Simulation summary

Formula, Case, Theory, Remark, Potential energy change at 36.8 fs [eV], Potential energy change at 42.9 fs [eV], Potential energy change at 57.5 fs [eV], Potential energy change at 66.9 fs [eV], Potential energy change at 80.7 fs [eV], Potential energy change at 130.1 fs [eV]
fluorinated m-HfO2(-111) (18.3 F/nm²), "one impact of a neutral 25 eV Ar atom, tilted 55° from normal incidence, impact parameter 1.85 Å relative to F 1.2 Å above the top and 0.91 Å relative to F 0.9 Å above the top, 0 K, depth referenced to the highest host atom (negative above)", r2SCAN molecular dynamics, "the total energy wasn't well conserved; one trajectory, not a mean", 1.75, 2.30, 4.98, 11.24, 8.61, 12.47